Relaxed structures from a DFT study of these cases:
- a C vacancy with 2 N in place of 2 Si beside it near the interface of SiO2 on the polar faces of 4H-SiC
- a C vacancy near the interface of SiO2 on the polar faces of 4H-SiC

They can include metastable forms and reference structures, such as a clean host or a free molecule. Learned potentials proposed many of the starting structures, and made any amorphous part.

A periodic cell (C90H8N2O63Si118, charge +3, net moment 1 μB), relaxed in r2SCAN:
281
Lattice="11.0972 0 0 -0.4268 11.089 0 -0.8096 0.6209 25.9901" pbc="T T T"
C 4.045 4.644 0.516
C 3.155 7.639 0.64
C 4.921 1.641 0.659
C 0.955 5.313 0.743
C 6.14 6.876 0.72
C 8.259 9.042 0.719
C 10.833 0.128 0.778
C 7.943 1.053 0.757
C 1.869 2.394 0.776
C 9.993 3.061 0.803
C 7.015 3.902 0.799
C 9.168 6.081 0.832
C 0.167 8.304 0.824
C 5.288 9.827 0.804
C 2.302 10.575 0.774
Si 3.613 2.908 1.231
Si 2.74 5.866 1.169
Si 5.719 5.143 1.299
Si 4.86 8.096 1.342
Si 1.882 8.833 1.348
Si 7.017 10.334 1.277
Si 1.441 0.673 1.385
Si 6.577 2.186 1.357
Si 0.586 3.59 1.388
Si 8.721 4.329 1.398
Si -0.24 6.599 1.444
Si 7.835 7.336 1.36
Si 9.964 9.516 1.384
Si 4.017 11.055 1.368
Si 9.617 1.377 1.506
C 2.738 5.859 3.146
C 3.604 2.91 3.18
C 5.713 5.126 3.218
C 4.862 8.087 3.246
C 7.014 10.326 3.218
C 1.449 0.68 3.281
C 6.576 2.165 3.261
C 0.599 3.619 3.284
C 8.717 4.369 3.286
C -0.236 6.585 3.31
C 7.857 7.335 3.259
C 1.89 8.82 3.254
C 9.981 9.537 3.282
C 4.018 11.049 3.265
C 9.581 1.4 3.359
Si 5.293 3.403 3.845
Si 2.322 4.141 3.816
Si 4.436 6.354 3.837
Si 6.574 8.589 3.85
Si 6.152 0.444 3.868
Si 3.164 1.192 3.857
Si 0.191 1.904 3.933
Si 8.278 2.647 3.901
Si 10.427 4.857 3.897
Si 7.422 5.609 3.862
Si 1.483 7.087 3.856
Si 9.566 7.817 3.894
Si 3.589 9.322 3.876
Si 0.601 10.038 3.887
Si 8.704 10.763 3.912
C 2.322 4.145 5.742
C 6.147 0.438 5.791
C 3.161 1.189 5.78
C 0.18 1.902 5.834
C 8.272 2.646 5.81
C 5.295 3.399 5.77
C 10.424 4.862 5.794
C 7.43 5.612 5.774
C 4.449 6.358 5.771
C 1.481 7.091 5.77
C 9.569 7.82 5.792
C 6.573 8.589 5.779
C 3.592 9.326 5.798
C 0.602 10.039 5.801
C 8.697 10.768 5.82
Si 1.467 0.667 6.417
Si 9.552 1.406 6.401
Si 6.554 2.158 6.384
Si 3.587 2.914 6.367
Si 0.623 3.643 6.378
Si 8.711 4.378 6.385
Si 5.729 5.122 6.38
Si 2.748 5.859 6.382
Si -0.229 6.593 6.374
Si 7.852 7.347 6.372
Si 4.869 8.089 6.394
Si 1.891 8.814 6.405
Si 9.991 9.541 6.407
Si 6.986 10.303 6.421
Si 4.013 11.056 6.397
C 1.472 0.661 8.344
C 9.541 1.404 8.315
C 6.532 2.145 8.328
C 3.571 2.927 8.271
C 0.629 3.64 8.269
C 8.722 4.37 8.298
C 5.743 5.111 8.307
C 2.749 5.858 8.293
C -0.221 6.595 8.267
C 7.849 7.358 8.264
C 4.872 8.096 8.319
C 1.898 8.815 8.325
C 9.986 9.547 8.31
C 4.011 11.078 8.34
C 6.969 10.323 8.393
Si 9.154 6.142 8.834
Si 7.83 0.975 8.921
Si 1.884 2.41 8.909
Si 10.041 3.123 8.855
Si 7.01 3.839 8.884
Si 4.023 4.633 8.907
Si 1.046 5.357 8.913
Si 6.159 6.851 8.905
Si 3.174 7.568 8.932
Si 0.182 8.314 8.912
Si 8.27 9.07 8.92
Si -0.681 11.267 8.918
Si 4.801 1.727 8.972
Si 5.233 9.831 8.972
Si 2.358 10.523 8.961
C 10.075 3.091 10.725
C 9.148 6.144 10.691
C 1.92 2.385 10.811
C 7.01 3.617 10.821
C 4.065 4.59 10.808
C 1.057 5.335 10.834
C 6.174 6.81 10.804
C 3.189 7.537 10.847
C 0.173 8.311 10.812
C 8.214 9.123 10.82
C -0.669 11.269 10.816
N 7.79 1.129 10.934
C 2.52 10.482 10.93
C 5.104 9.894 10.952
Si 8.803 4.367 11.121
Si 1.521 0.666 11.432
Si 3.648 2.849 11.368
Si 5.783 5.044 11.414
Si -0.25 6.558 11.423
Si 7.863 7.322 11.421
Si 9.984 9.551 11.426
Si 9.658 1.465 11.506
Si 0.641 3.615 11.473
Si 2.775 5.808 11.474
Si 4.876 8.007 11.516
Si 1.894 8.738 11.467
Si 6.919 10.336 11.502
C 7.011 2.324 11.563
N 3.903 10.594 11.618
C 8.774 4.356 12.837
C 6.657 2.164 13.014
C 4.008 10.892 13.117
C 1.472 0.646 13.256
C 5.843 5.071 13.255
C -0.276 6.525 13.322
C 7.908 7.269 13.306
C 1.871 8.752 13.321
C 10.011 9.551 13.28
C 7.037 10.283 13.335
C 9.601 1.449 13.443
C 3.647 2.841 13.357
C 0.589 3.605 13.409
C 2.806 5.824 13.371
C 4.933 8.02 13.432
Si 6.166 0.427 13.779
Si 5.388 3.384 13.842
Si 7.652 5.441 13.818
Si 3.179 1.083 13.855
Si 8.426 2.902 13.877
Si 10.231 4.795 13.885
Si 4.573 6.254 13.947
Si 1.428 7.026 13.942
Si 9.604 7.809 13.879
Si 0.615 10.014 13.905
Si 0.276 1.863 14.025
Si 2.285 4.15 14.031
Si 6.674 8.51 14.001
Si 8.746 10.771 13.959
Si 3.544 9.127 14.053
C 8.728 4.404 15.166
O 5.959 0.632 15.369
H 1.264 7.092 15.386
O 3.051 0.872 15.479
O 5.598 3.528 15.469
O 4.856 6.076 15.545
O 9.555 7.951 15.496
O 0.665 10.185 15.534
O 2.029 4.399 15.634
O 7.019 8.581 15.609
O 8.74 10.535 15.573
O 0.548 1.653 15.655
O 3.338 8.906 15.656
Si 1.62 0.493 16.213
Si 8.521 9.024 16.169
H 8.682 4.392 16.252
Si 5.25 4.784 16.471
Si 6.186 0.774 17.005
O 2.522 6.657 17.041
Si 2.458 5.041 17.088
Si 3.088 8.177 17.132
O 7.467 1.738 17.21
H 10.5 1.831 17.203
O 3.93 4.415 17.316
O 6.337 5.165 17.582
O 6.008 10.372 17.606
O 4.885 1.478 17.667
O 8.843 8.986 17.713
O 4.549 8.136 17.779
O 1.336 11.455 17.799
O 10.002 1.459 17.938
O 2.05 9.011 18.038
Si 8.589 2.109 18.343
O 1.552 4.527 18.31
O 8.732 3.735 18.443
Si 5.622 9.073 18.532
O 8.984 6.456 18.624
Si 8.446 7.963 18.913
O 6.832 8.074 18.907
Si 1.509 10.261 18.937
Si 4.577 2.193 19.11
Si 5.928 4.996 19.198
O 3.018 2.574 19.273
O 5.524 3.45 19.38
Si 8.74 5.047 19.416
H 4.866 5.914 19.598
O 0.082 10.017 19.633
O 8.111 1.417 19.724
Si 1.904 3.666 19.666
O 4.991 9.598 19.9
O 7.267 5.221 20.069
O 2.574 10.57 20.126
O 4.998 1.131 20.232
O 0.546 2.951 20.176
O 9.086 8.535 20.261
O 9.838 4.833 20.568
Si 4.121 10.731 20.631
Si -0.996 9.677 20.802
O 2.432 4.637 20.875
Si 8.643 1.143 21.234
Si -0.511 3.567 21.261
O 9.225 10.959 21.253
O 9.506 2.451 21.672
O 1.047 6.687 21.762
O -0.218 9.03 22.066
O 7.34 0.922 22.19
Si 1.638 5.23 22.174
O 4.548 10.632 22.186
O 0.394 4.194 22.471
Si 0.196 7.639 22.759
Si 5.618 11.51 23.053
O 9.963 6.807 23.215
O 2.514 5.477 23.516
O 5.185 1.543 23.809
O 8.808 4.483 24.124
O 1.142 7.922 24.053
O 9.731 2.047 24.322
O 4.15 3.709 24.254
O 5.064 6.008 24.328
O 3.93 8.209 24.287
O 6.673 8.252 24.305
O 6.154 10.664 24.313
O -0.016 11.262 24.349
O 2.602 1.614 24.39
O 2.375 10.139 24.351
O 8.702 10.382 24.353
Si 9.579 5.895 24.484
Si 3.673 5.178 24.608
Si 4.074 2.205 24.748
Si 5.308 7.529 24.831
Si 2.43 8.58 24.77
Si 7.306 9.681 24.844
Si 1.484 11.342 24.911
Si 9.613 11.644 24.892
Si 8.771 3.138 25.054
O -0.107 5.668 25.307
O 7.415 2.158 25.351
O 8.551 6.792 25.379
H 0.976 3.025 25.67
H 6.234 4.509 25.694
H -0.663 8.878 25.718
H 4.449 10.458 25.699

A periodic cell (C90H8N2O63Si118, charge +1, net moment 1 μB), relaxed in r2SCAN:
281
Lattice="11.0972 0 0 -0.4268 11.089 0 -0.8096 0.6209 25.9901" pbc="T T T"
C 4.055 4.647 0.503
C 4.93 1.644 0.646
C 3.164 7.641 0.629
C 7.956 1.056 0.739
C 0.966 5.316 0.733
C 6.152 6.879 0.702
C 8.272 9.043 0.705
C 10.846 0.127 0.764
C 1.88 2.395 0.762
C 10.008 3.065 0.787
C 7.028 3.906 0.778
C 9.18 6.085 0.816
C 0.179 8.306 0.812
C 5.298 9.83 0.788
C 2.312 10.576 0.761
Si 3.622 2.91 1.226
Si 2.75 5.868 1.168
Si 6.591 2.19 1.343
Si 5.732 5.147 1.288
Si 4.871 8.1 1.334
Si 1.892 8.835 1.346
Si 7.029 10.335 1.268
Si 1.454 0.675 1.38
Si 0.6 3.592 1.383
Si 8.734 4.335 1.385
Si -0.229 6.601 1.439
Si 7.848 7.338 1.351
Si 9.978 9.516 1.379
Si 4.028 11.057 1.361
Si 9.631 1.378 1.493
C 2.748 5.861 3.135
C 6.592 2.168 3.236
C 3.615 2.913 3.162
C 5.725 5.132 3.195
C 7.871 7.338 3.241
C 4.873 8.091 3.227
C 1.903 8.823 3.244
C 7.029 10.327 3.196
C 4.029 11.052 3.246
C 1.465 0.682 3.268
C 9.601 1.401 3.334
C 0.616 3.622 3.27
C 8.735 4.377 3.262
C -0.223 6.589 3.298
C 9.995 9.539 3.269
Si 5.304 3.408 3.828
Si 2.339 4.142 3.819
Si 4.446 6.361 3.827
Si 6.586 8.589 3.842
Si 6.165 0.444 3.853
Si 3.18 1.194 3.857
Si 0.21 1.908 3.926
Si 8.302 2.652 3.876
Si 10.446 4.861 3.892
Si 7.436 5.613 3.852
Si 1.495 7.091 3.859
Si 9.578 7.821 3.893
Si 3.603 9.325 3.875
Si 0.615 10.042 3.889
Si 8.718 10.767 3.903
C 5.31 3.407 5.73
C 2.345 4.142 5.74
C 4.454 6.367 5.745
C 6.162 0.437 5.752
C 3.18 1.191 5.772
C 0.204 1.907 5.814
C 8.306 2.655 5.759
C 10.449 4.866 5.78
C 7.444 5.616 5.753
C 1.494 7.094 5.765
C 9.581 7.825 5.783
C 6.583 8.585 5.755
C 3.604 9.328 5.785
C 0.616 10.044 5.793
C 8.71 10.773 5.797
Si 6.59 2.166 6.323
Si 1.484 0.674 6.427
Si 9.576 1.414 6.386
Si 3.617 2.912 6.378
Si 0.645 3.642 6.387
Si 8.734 4.382 6.365
Si 5.732 5.132 6.354
Si 2.762 5.862 6.388
Si -0.217 6.597 6.382
Si 7.862 7.349 6.375
Si 4.88 8.092 6.396
Si 1.904 8.819 6.414
Si 10.001 9.549 6.411
Si 6.995 10.299 6.407
Si 4.033 11.054 6.4
C 6.597 2.17 8.188
C 1.488 0.67 8.339
C 9.572 1.416 8.274
C 3.632 2.905 8.291
C 0.661 3.636 8.273
C 8.746 4.382 8.26
C 5.736 5.133 8.255
C 2.763 5.855 8.288
C -0.213 6.6 8.266
C 7.855 7.36 8.26
C 4.877 8.095 8.31
C 1.908 8.824 8.318
C 9.991 9.558 8.3
C 6.972 10.312 8.33
C 4.036 11.077 8.327
Si 7.015 3.884 8.782
Si 9.159 6.141 8.847
Si 7.851 0.965 8.862
Si 4.938 1.707 8.898
Si 1.936 2.405 8.931
Si 10.058 3.127 8.863
Si 4.041 4.631 8.922
Si 1.058 5.36 8.922
Si 6.16 6.854 8.91
Si 3.176 7.572 8.944
Si 0.184 8.327 8.918
Si 8.266 9.085 8.923
Si -0.673 11.284 8.927
Si 5.245 9.827 8.995
Si 2.37 10.538 8.987
N 5.238 2.005 10.679
C 10.106 3.117 10.73
C 7.015 3.706 10.709
C 9.128 6.124 10.703
C 7.657 1.17 10.837
C 2.034 2.385 10.832
C 4.06 4.629 10.829
C 1.059 5.344 10.831
C 6.162 6.805 10.807
C 3.165 7.542 10.846
C 0.139 8.317 10.803
C 8.18 9.146 10.816
C -0.698 11.31 10.817
C 6.617 2.293 10.884
C 2.459 10.463 10.928
C 5.074 9.836 10.965
Si 8.765 4.331 11.152
Si 1.518 0.667 11.425
Si 5.788 5.051 11.413
Si -0.268 6.568 11.405
Si 7.848 7.343 11.409
Si 9.95 9.582 11.415
Si 9.534 1.511 11.494
Si 3.763 2.909 11.467
Si 0.679 3.614 11.473
Si 2.768 5.83 11.476
Si 4.859 8.023 11.511
Si 1.867 8.758 11.459
Si 6.836 10.418 11.465
N 3.859 10.542 11.653
C 8.747 4.329 12.882
C 3.931 10.827 13.173
C 1.439 0.655 13.256
C 5.883 4.952 13.291
C -0.285 6.548 13.292
C 7.885 7.304 13.292
C 1.835 8.742 13.322
C 9.967 9.581 13.276
C 6.959 10.376 13.335
C 3.69 2.828 13.401
C 0.608 3.615 13.413
C 2.805 5.812 13.375
C 4.915 7.978 13.434
C 9.554 1.492 13.471
Si 7.674 5.468 13.832
Si 5.999 0.45 13.896
Si 3.151 1.068 13.852
Si 10.246 4.828 13.859
Si 4.586 6.194 13.946
Si 1.416 7.022 13.924
Si 9.584 7.831 13.857
Si 0.584 10.019 13.893
Si 0.234 1.875 14.009
Si 5.517 3.188 14.003
Si 2.316 4.134 14.033
Si 6.629 8.552 13.976
Si 3.519 9.116 14.044
Si 8.686 10.818 13.956
Si 8.417 2.984 14.113
C 8.873 4.579 15.214
H 1.24 7.05 15.371
O 5.866 0.414 15.517
O 3.013 0.904 15.491
O 9.528 7.967 15.484
O 0.643 10.189 15.533
O 5.546 3.5 15.628
O 4.831 6.05 15.564
O 6.976 8.594 15.596
O 8.7 10.544 15.579
O 0.498 1.655 15.657
O 2.079 4.373 15.652
O 3.304 8.857 15.662
Si 8.477 9.027 16.144
Si 1.585 0.505 16.197
H 8.896 4.68 16.294
Si 5.218 4.802 16.539
Si 6.148 0.704 17.091
H 10.417 1.738 17.109
Si 2.432 5.036 17.104
O 2.458 6.653 17.089
Si 3.064 8.161 17.129
O 7.415 1.699 17.247
O 3.91 4.474 17.43
O 4.848 1.425 17.744
O 6.299 5.205 17.66
O 8.759 8.955 17.704
O 4.524 8.103 17.801
O 6.014 10.346 17.775
O 1.303 11.462 17.793
O 9.977 1.468 17.925
O 2.058 9.022 18.061
Si 8.56 2.096 18.336
O 1.509 4.488 18.311
O 8.686 3.721 18.463
O 8.944 6.438 18.649
Si 5.573 9.018 18.609
Si 8.401 7.947 18.919
Si 1.491 10.277 18.924
O 6.789 8.032 19.006
Si 4.559 2.169 19.163
O 3.001 2.55 19.322
Si 5.897 4.984 19.26
O 5.507 3.428 19.428
Si 8.704 5.027 19.435
O 0.061 10.018 19.617
O 8.112 1.41 19.735
Si 1.879 3.647 19.666
H 4.843 5.884 19.718
O 4.89 9.517 19.97
O 7.248 5.191 20.127
O 2.526 10.6 20.148
O 0.53 2.928 20.201
O 4.986 1.106 20.291
O 9.076 8.531 20.252
O 9.822 4.819 20.573
Si 4.073 10.709 20.667
Si 10.09 9.671 20.785
O 2.409 4.628 20.872
Si 8.636 1.133 21.238
Si -0.528 3.558 21.271
O 9.22 10.951 21.261
O 9.49 2.443 21.693
O 1.045 6.686 21.754
O -0.22 9.028 22.05
O 7.329 0.901 22.187
Si 1.626 5.226 22.17
O 4.517 10.616 22.224
O 0.378 4.198 22.479
Si 0.198 7.643 22.747
Si 5.607 11.502 23.056
O 9.966 6.811 23.203
O 2.511 5.477 23.507
O 5.194 1.553 23.807
O 1.147 7.929 24.038
O 8.821 4.484 24.11
O 4.145 3.712 24.237
O 9.754 2.051 24.317
O 5.064 6.011 24.309
O 3.932 8.208 24.274
O 6.676 8.258 24.285
O 2.38 10.138 24.339
O 8.705 10.39 24.336
O 6.155 10.665 24.316
O -0.007 11.258 24.334
O 2.609 1.612 24.375
Si 9.588 5.899 24.474
Si 3.673 5.181 24.601
Si 4.077 2.21 24.743
Si 5.314 7.532 24.82
Si 2.435 8.581 24.764
Si 7.314 9.683 24.837
Si 1.491 11.342 24.905
Si 9.625 11.645 24.885
Si 8.788 3.141 25.046
O 7.434 2.16 25.33
O -0.097 5.678 25.293
O 8.556 6.796 25.361
H 0.984 3.025 25.657
H 6.248 4.515 25.673
H -0.649 8.88 25.706
H 4.457 10.461 25.685

A periodic cell (C90H8N2O63Si118, charge +1, net moment 1 μB), relaxed in r2SCAN:
281
Lattice="11.0972 0 0 -0.4268 11.089 0 -0.8096 0.6209 25.9901" pbc="T T T"
C 4.05 4.636 0.518
C 3.16 7.632 0.642
C 4.927 1.634 0.663
C 0.962 5.305 0.745
C 6.146 6.868 0.72
C 8.265 9.036 0.719
C 10.841 0.12 0.78
C 7.95 1.046 0.758
C 1.875 2.386 0.778
C 10.001 3.055 0.801
C 7.022 3.894 0.798
C 9.175 6.073 0.833
C 0.175 8.296 0.824
C 5.295 9.82 0.804
C 2.309 10.567 0.777
Si 3.618 2.899 1.244
Si 2.745 5.859 1.181
Si 5.726 5.134 1.307
Si 7.024 10.327 1.29
Si 1.449 0.667 1.396
Si 6.586 2.179 1.368
Si 0.593 3.582 1.397
Si 8.727 4.322 1.405
Si 7.843 7.328 1.366
Si 4.866 8.09 1.351
Si 1.889 8.825 1.359
Si 9.973 9.508 1.391
Si 4.025 11.047 1.379
Si 9.623 1.371 1.513
Si -0.233 6.591 1.451
C 2.743 5.852 3.145
C 3.61 2.902 3.182
C 5.719 5.117 3.214
C 4.868 8.08 3.245
C 7.023 10.319 3.218
C 1.459 0.674 3.284
C 6.583 2.155 3.261
C 0.606 3.613 3.281
C 8.724 4.36 3.284
C -0.228 6.578 3.309
C 7.866 7.326 3.255
C 1.9 8.814 3.256
C 9.99 9.529 3.279
C 4.027 11.041 3.266
C 9.59 1.395 3.355
Si 2.328 4.134 3.828
Si 4.442 6.346 3.843
Si 6.159 0.435 3.887
Si 3.177 1.181 3.877
Si 0.199 1.899 3.941
Si 8.284 2.638 3.914
Si 5.3 3.393 3.857
Si 10.432 4.85 3.907
Si 7.429 5.6 3.87
Si 1.49 7.082 3.869
Si 9.573 7.811 3.902
Si 6.583 8.579 3.858
Si 3.599 9.317 3.893
Si 0.611 10.032 3.897
Si 8.715 10.757 3.919
C 2.326 4.139 5.74
C 6.157 0.425 5.794
C 3.178 1.175 5.793
C 0.189 1.899 5.827
C 8.276 2.636 5.808
C 5.299 3.389 5.763
C 10.427 4.856 5.792
C 7.435 5.603 5.768
C 4.453 6.349 5.76
C 1.488 7.091 5.776
C 9.578 7.814 5.788
C 6.584 8.578 5.768
C 3.604 9.32 5.806
C 0.614 10.035 5.799
C 8.713 10.761 5.808
Si 1.476 0.667 6.427
Si 9.561 1.401 6.416
Si 6.556 2.146 6.412
Si 3.594 2.908 6.383
Si 0.626 3.639 6.389
Si 8.712 4.366 6.401
Si 5.732 5.11 6.386
Si 2.755 5.854 6.391
Si -0.224 6.587 6.386
Si 7.86 7.335 6.379
Si 4.882 8.076 6.398
Si 1.903 8.817 6.423
Si 10.003 9.536 6.414
Si 7.006 10.291 6.431
Si 4.035 11.043 6.448
C 1.478 0.666 8.334
C 9.55 1.398 8.299
C 6.526 2.132 8.314
C 3.569 2.92 8.265
C 0.625 3.642 8.268
C 8.714 4.358 8.291
C 5.74 5.099 8.284
C 2.753 5.861 8.292
C -0.216 6.591 8.267
C 7.863 7.342 8.258
C 4.889 8.073 8.3
C 1.91 8.827 8.343
C 10.008 9.541 8.302
C 7.008 10.304 8.343
C 4.049 11.046 8.408
Si 9.158 6.119 8.846
Si 1.88 2.414 8.912
Si 10.032 3.114 8.872
Si 6.989 3.815 8.907
Si 4.026 4.627 8.908
Si 1.05 5.354 8.92
Si 6.173 6.824 8.902
Si 3.189 7.575 8.934
Si 0.194 8.308 8.923
Si 8.296 9.058 8.92
Si -0.678 11.269 8.924
Si 7.827 0.964 8.971
Si 4.802 1.735 9.036
Si 5.327 9.774 8.986
Si 2.359 10.551 8.986
C 10.075 3.091 10.734
C 9.165 6.121 10.695
C 1.903 2.39 10.81
C 7.034 3.658 10.8
C 4.058 4.581 10.806
C 1.067 5.341 10.832
C 6.192 6.766 10.792
C 3.221 7.568 10.839
C 0.195 8.292 10.815
C 8.294 9.082 10.812
N 5.464 9.607 10.763
C -0.671 11.264 10.815
C 7.782 1.073 10.925
C 2.426 10.513 10.981
Si 8.762 4.341 11.132
Si 3.67 2.796 11.319
Si 1.429 0.711 11.45
Si 5.799 5.008 11.389
Si -0.252 6.549 11.42
Si 7.885 7.302 11.403
Si 4.944 8.037 11.446
Si 10.01 9.539 11.418
Si 6.971 10.3 11.423
Si 9.583 1.442 11.489
N 6.891 2.239 11.517
Si 0.624 3.619 11.469
Si 2.79 5.817 11.459
Si 1.891 8.734 11.478
C 3.482 10.951 11.827
C 8.772 4.349 12.851
C 6.691 2.198 13.08
C 5.834 5.073 13.243
C 3.924 10.921 13.184
C 1.444 0.671 13.284
C -0.284 6.522 13.32
C 7.899 7.27 13.296
C 1.848 8.752 13.332
C 9.998 9.555 13.28
C 6.978 10.265 13.296
C 3.631 2.861 13.359
C 0.581 3.61 13.417
C 2.798 5.836 13.359
C 4.924 8.045 13.388
C 9.589 1.451 13.454
Si 6.15 0.474 13.756
Si 5.384 3.383 13.828
Si 7.65 5.434 13.811
Si 3.121 1.162 13.921
Si 8.374 2.882 13.879
Si 10.212 4.788 13.887
Si 4.571 6.268 13.906
Si 1.414 7.024 13.932
Si 9.592 7.806 13.864
Si 0.593 10.026 13.911
Si 8.703 10.782 13.925
Si 0.222 1.873 14.03
Si 2.281 4.159 14.006
Si 6.656 8.517 13.974
Si 3.525 9.136 14.036
C 8.719 4.405 15.173
O 5.963 0.618 15.371
H 1.261 7.078 15.379
O 2.995 0.964 15.543
O 5.566 3.539 15.472
O 4.834 6.102 15.522
O 9.541 7.953 15.489
O 0.665 10.198 15.549
O 2.045 4.407 15.626
O 6.991 8.561 15.599
O 8.694 10.529 15.551
O 0.477 1.659 15.681
O 3.339 8.904 15.652
Si 8.489 9.017 16.138
Si 1.565 0.521 16.23
H 8.682 4.438 16.258
Si 5.239 4.813 16.442
Si 6.178 0.771 16.987
H 10.415 1.74 17.115
Si 2.457 5.055 17.069
O 2.502 6.672 17.061
Si 3.082 8.186 17.116
O 7.443 1.748 17.228
O 3.935 4.456 17.33
O 6.327 5.192 17.565
O 6.008 10.377 17.615
O 4.873 1.46 17.671
O 8.812 8.987 17.692
O 4.537 8.139 17.787
O 1.29 11.469 17.821
O 9.987 1.469 17.937
O 2.059 9.032 18.04
Si 8.574 2.112 18.341
O 1.55 4.538 18.299
O 8.716 3.736 18.468
Si 5.61 9.079 18.527
O 8.974 6.463 18.633
Si 8.429 7.974 18.897
O 6.816 8.08 18.925
Si 1.502 10.272 18.933
Si 4.573 2.199 19.096
Si 5.91 5.007 19.168
O 3.015 2.583 19.269
O 5.524 3.455 19.36
Si 8.717 5.056 19.421
Si 1.901 3.679 19.648
H 4.846 5.913 19.588
O 0.085 10.004 19.646
O 8.114 1.42 19.733
O 4.978 9.613 19.897
O 7.24 5.236 20.061
O 2.563 10.59 20.131
O 4.988 1.152 20.24
O 0.538 2.973 20.166
O 9.072 8.547 20.248
O 9.811 4.844 20.583
Si 4.114 10.748 20.626
Si 10.093 9.672 20.801
O 2.43 4.641 20.869
Si 8.647 1.146 21.236
Si -0.518 3.579 21.255
O 9.228 10.96 21.261
O 9.513 2.452 21.675
O 1.051 6.689 21.762
O -0.236 9.019 22.07
O 7.344 0.927 22.195
Si 1.642 5.23 22.17
O 4.547 10.643 22.182
O 0.393 4.2 22.465
Si 0.195 7.634 22.763
Si 5.62 11.511 23.055
O 9.967 6.794 23.216
O 2.518 5.471 23.513
O 5.192 1.542 23.817
O 8.819 4.47 24.12
O 1.145 7.921 24.051
O 9.741 2.038 24.323
O 4.144 3.701 24.252
O 5.064 6.002 24.326
O 3.931 8.2 24.287
O 6.673 8.247 24.305
O 6.157 10.653 24.304
O 2.609 1.602 24.391
O 2.378 10.13 24.352
O 8.705 10.378 24.352
O -0.01 11.253 24.351
Si 9.585 5.884 24.489
Si 3.672 5.171 24.616
Si 4.077 2.2 24.76
Si 5.31 7.521 24.838
Si 2.434 8.573 24.778
Si 7.309 9.676 24.85
Si 1.49 11.334 24.921
Si 9.62 11.636 24.9
Si 8.781 3.128 25.06
O 7.425 2.148 25.348
O -0.099 5.666 25.305
O 8.551 6.777 25.375
H 0.983 3.017 25.673
H 6.241 4.498 25.693
H -0.652 8.871 25.719
H 4.456 10.453 25.701
